First-principles data

amorphous-phase InGaZnO4, O atom (bonded to 2 In and 1 Zn; to 2 In and 2 Zn without the defect; 3.44 Å from the defect) at interstitial H (charge -1; as H on metal; nearest metals Ga at 1.6 Å, Zn at 1.8 Å, Zn at 2.9 Å, Zn at 3.2 Å and Zn at 3.3 Å) by HSE06 on r²SCAN geometries (remark: such values missed their lab check; a learned potential made the glass; the structure isn't a minimum in HSE06; usually not the lowest form at this charge) -> oxygen-17 quadrupolar coupling C_Q 3.45 MHz